DFT results

MACE-MPA-0+D3(BJ) (machine-learned potential) predicts that NbVO5 (Pnma) (under biaxial strain of +3.6% in the (001) plane) has a volume of 17.5 Å³ per atom. GGA-PBE gives KLiZrN2 (P-4m2) a volume of 17.9 Å³ per atom. GGA-PBE predicts that MoSiC2 (P-4m2) (+1% biaxial strain in the (001) plane) has a density of states within about 0.2 eV of the Fermi level of 0.697 states/eV per atom, a mean Fermi velocity of 3.744 10⁵ m/s, an energy relative to the unstrained cell of 1.899 meV/atom and a mean in-plane stress, positive in tension of 2.591 GPa. PBE+D3(BJ) predicts that Ba2AuInCl8 (P4mm) (2 GPa) has a volume of 25.7 Å³ per atom. GGA-PBE predicts that Be3La2Sb4 (P-6m2) has an energy of formation of -0.20 eV per atom. rigid-ion Morse (force field) gives orthorhombic gadolinium scandate (-1.5% [100] uniaxial strain) an energy relative to the unstrained cell of 2.195 meV/atom and a uniaxial stress, positive in tension of -3.683 GPa. GLLB-SC predicts that Zn4SSe2Te (Pmm2) (+2% [100] uniaxial strain) has a mean electron mass of 0.14 electron masses. When LaCu5 (P6/mmm) is measured, the formation enthalpy is -75.7 kJ/mol (298 K). MACE-MPA-0 (machine-learned potential) gives CaCu5-type LaCu5 an energy of formation of -0.16 eV per atom.